Task: estimate the mTASK result for the neutral Ga_In defect (next to 4 P) in ordered In0.75Ga0.25P0.5Sb0.5 (No. 160) (supercell of 32 atoms).
Answer: average DOS within approximately ±0.4 eV of the Fermi level 0.022 states/eV per atom

Task: estimate the HSE result for a (100) slab of YMnPdSi2 (thickness ≈ 8 Å, Re substituted for the outermost Mn).
Answer: computed Eg 0.00 eV

Task: estimate the HSE12s result for the Hf_Sc defect (next to 3 C) in Sc3GaCN (No. 164) (site fraction 1/18).
Answer: average DOS within approximately ±0.4 eV of the Fermi level 0.406 states/eV per atom

Q: What does r2SCAN+rVV10 give for the Fe_Co defect (site 1 of 3) in UCo3 (No. 12) (site fraction 1/27)?
A: The average DOS within approximately ±0.4 eV of the Fermi level is 1.424 states/eV per atom.

Q: What does HSE give for the (110) surface plane of Ta5W4Cu (No. 123) (6.8 Å thick film)?
A: The work function is 4.95 eV.

Task: estimate the HSE result for Y2PTe (No. 194).
Answer: average DOS within approximately ±0.4 eV of the Fermi level 0.338 states/eV per atom

Q: What does N12 give for Y5Ga3Ge (No. 8) (remark: doubtful: it includes the strain energy of another functional's geometry)?
A: The alloy formation enthalpy from the C2/m parent compounds Y5Ga4 and Y5Ge4 is -8.726 meV/atom.

Task: estimate the r2SCAN+D3(BJ) result for the neutral V_La defect (site 1 of 5) in La12Y3In (No. 123) (relative to the pure elements, supercell of 32 atoms) (remark: doubtful: the cells may differ in a second way, such as a distortion that only some of them made, so their differences needn't come from the stated change).
Answer: E_form 1.16 eV

Task: estimate the GGA-PBEsol result for the (100) surface plane of NbRuAu (No. 63) (6.1 Å thick film).
Answer: average DOS within approximately ±0.2 eV of the Fermi level 0.917 states/eV per atom

Task: estimate the r2SCAN+rVV10 result for K4Sc2In2PO7 (No. 8) (two dopants in close proximity).
Answer: binding energy Eb of the defect pair (negative for attraction) -1.978 eV

Q: What does SCAN give for a sheet of In2SiS2Se (P-1) (1 layer)?
A: The E_vac − E_VBM is 5.30 eV.

Task: estimate the rev-vdW-DF2 result for YFeB (No. 129) (remark: doubtful: it includes the strain energy of another functional's geometry).
Answer: formation energy -0.41 eV/atom

Q: What does GGA-PBEsol give for TiBi2 (No. 140)?
A: The volume is 23.5 Å3/atom.

Q: What does HSE give for the (10-10) surface of Zr6PdSe2 (P-62m) (12.9 Å film)?
A: The computed Eg is 0.00 eV.

Q: What does GGA-PBEsol give for the (001) surface plane of HfIn2 (No. 141) (6.7 Å thick film)?
A: The average DOS within approximately ±0.2 eV of the Fermi level is 0.557 states/eV per atom.

Task: estimate the HSE result for the (001) surface plane of Y2NiSi2 (No. 12) (8.8 Å thick film) (remark: doubtful: it includes the strain energy of another functional's geometry).
Answer: surface energy σ 1.25 J/m2

Task: estimate the r²SCAN result for the (100) surface plane of ordered InP0.4As0.6 (No. 119) (8.5 Å thick film).
Answer: E_vac − E_VBM 5.22 eV

Q: What does rev-vdW-DF2 give for La2AgAuGa4 (No. 38) (remark: doubtful: it includes the strain energy of another functional's geometry)?
A: The formation energy is -0.62 eV/atom.

Task: estimate the r²SCAN result for the (001) surface plane of MgZr3 (No. 59) (11.0 Å thick film).
Answer: average nearest-neighbor distance ⟨dNN⟩ 3.045 Å, distance between the top and bottom atomic planes of the slab 9.375 Å and smallest interatomic separation 2.998 Å

Task: estimate the r²SCAN result for Cs2Ga2As2O (No. 12).
Answer: K0 31 GPa

Q: What does r²SCAN give for Ag2SiO3 (No. 59)?
A: The VRH shear modulus G is 28.59 GPa, the VRH-averaged elastic modulus E is 79.12 GPa, the polycrystalline Poisson's ratio ν (Hill average) is 0.384, the longitudinal sound velocity vl (polycrystalline) is 4.905 km s⁻¹, the polycrystalline shear wave velocity is 2.130 km s⁻¹ and the elastic Debye temperature θD is 306.1 K.

Task: estimate the GGA-PBEsol result for the Ta_Mg defect in cubic Mg2Ge (site fraction 1/32) (remark: doubtful: the moment doesn't fit the electron count, so bands are partly filled on this k-mesh).
Answer: total spin moment per cell 0.778 μ_B and maximum spin magnetic moment on a single atom 0.269 μ_B

Task: estimate the GGA-PBEsol result for the (110) surface of Sc2IrCo (Fm-3m) (11.1 Å film).
Answer: spin polarisation near the Fermi level -0.73 % and maximum spin magnetic moment on a single atom 0.382 μ_B

Task: estimate the r²SCAN result for the neutral V_Na defect in NaFeAlH6 (No. 149) (supercell of 72 atoms).
Answer: computed largest Eg near the Fermi energy 1.520 eV and computed HOMO-LUMO gap 0.000 eV

Q: What does r2SCAN+SOC give for the (100) surface of Ca3Ag2F8 (P2/m) (6.7 Å film) (remark: doubtful: it includes the strain energy of another functional's geometry)?
A: The surface energy σ is 0.32 J/m2.

Task: estimate the r2SCAN+rVV10 result for a 2D sheet of Pb3CdSSe3 (No. 44) (1-layer).
Answer: computed smallest direct gap 1.632 eV

Q: What does rev-vdW-DF2 give for La4Sn3PbO4 (No. 107) (remark: doubtful)?
A: The average DOS within approximately ±0.4 eV of the Fermi level is 0.273 states/eV per atom.

Task: estimate the HSE result for the (100) surface of WTi3Mo2C6 (C2/m) (13.7 Å film).
Answer: average DOS within approximately ±0.2 eV of the Fermi level 0.296 states/eV per atom

Task: estimate the HSE result for Ba4AgAuO4F2 (No. 12).
Answer: K0 48 GPa

Q: What does PET-MAD-S 1.6 (machine-learned potential) give for a neutral Sc-on-La antisite in LaScAl4 (C2/m) (36-atom cell, from the pure elements)?
A: The E_form is 0.01 eV.

Q: What does GGA-PBEsol give for the (100) surface of HfNb2Sn (P21/m) (4.2 Å film)?
A: The average DOS within approximately ±0.2 eV of the Fermi level is 1.306 states/eV per atom.

Q: What does EAM (force field) give for CoPd4Ni3 (No. 156)?
A: The K0 is 161 GPa.